First-principles data

optB88-vdW run on (010)-oriented BiPd4As3 surface (space group No. 44), 12.0 Å thick layer finished: calculated electronic band gap = 0.00 eV
rev-vdW-DF2 run on AuPd6Sb2 (space group No. 12) finished: calculated electronic band gap = 0.00 eV
PET-OMat-S (machine-learned potential) run on Fe2Nb2Y (space group No. 139), neutral Fe vacancy defect, 25-atom supercell, elemental reference states finished: defect formation enthalpy ΔH_f = 2.00 eV
mBEEF run on Mo2SSe2Te, neutral Mo vacancy defect (next to 2 S, 2 Se and 2 Te) in a sheet, 36 atoms/cell (remark: doubtful) finished: workfunction = 4.90 eV